Simulation summary

substitutional Ag at the Al site of the Σ5 (310)[001] symmetric tilt grain boundary in CsCl-type RuAl, Γ = 1/0.84 atoms/nm² by DFT (PBEsol) (remark: not checked against measurements) -> segregation energy at the most stable site, relative to a substitutional site in bulk RuAl (negative = favorable segregation) -1.58 eV